formula  case  method  remark  result
cyclo[CH(SiH$_3$)CHCHCHCH]* → Cp(ads) + SiH$_3$* on the Si-terminated (111) surface of NiSi$_2$  -  r2SCAN+rVV10//rev-vdW-DF2  not checked against measurements  ΔE$_{rxn}$ (species adsorbed separately) -0.18 eV
the reaction Rh(acac)3* + H* → Rh(acac)2* + Hacac* on Rh(211)  Hacac: acetylacetone (enol), acac: acetylacetonate  optB88-vdW//rev-vdW-DF2  this method puts whole depositions too far uphill  ΔE$_{rxn}$ (species adsorbed separately) -1.78 eV
AlH$_2$(N(CH$_3$)$_3$)(ads) → AlH(N(CH$_3$)$_3$)(ads) + H(ads) on NiAl(110) (Al/Ni-terminated)  -  r2SCAN+rVV10//rev-vdW-DF2  this method puts whole depositions too far uphill  ΔE$_{rxn}$ (species adsorbed separately) -0.09 eV
non-crystalline HfO$_2$ with 6.7 surface OH groups per square nanometer  reaction Ru(chd)(CO)3 → Ru(chd)(CO)2* + CO (Ru(chd)(CO)3 = tricarbonyl(1,3-cyclohexadiene)ruthenium), in-plane cell area 1.19 nm²  ωB97M-V//r2SCAN+rVV10  not checked against measurements; one patch of a glass that a learned potential made  E(adsorbed products) − E(separated reactants) -0.02 eV; overall energy change of reaction from isolated reactants to isolated products -0.02 eV; product desorption energy 0.00 eV